Computed values

crystal, symmetry, system, method, remark, γ_surf [J/m²]
Mg2Pd5Sn(100), Pbam, -, r2SCAN, -, 1.5
B20 CoSi, P213, "(201) surface, no spin", LDA, -, 2.5
MoNiP8, P-31c, "(10-12) surface, no spin", r2SCAN, -, 1.0
Sr2FeIrO6(10-1), P-1, -, r2SCAN, -, 1.3
NbNiAl(111), Amm2, -, r2SCAN, -, 2.5
Sc3Zn3O, Fd-3m, (110) surface, r2SCAN, -, 1.6
Sr2FeTaO6(11-1), P2_1/c, -, r2SCAN, -, 1.3
Au2Cd3(11-20), P-3m1, -, r2SCAN, -, 0.8
MoRh6Sn(113), P4/mmm, -, r2SCAN, -, 2.2
Lu4AlN3(10-13), P6_3/mmc, -, r²SCAN+rVV10, perhaps lowered by a distortion, 2.0
NaLiBi2, P4/mmm, (100) surface, r2SCAN, -, 0.4
Ag4TeO5, C2/c, (100) surface, r2SCAN, -, 0.5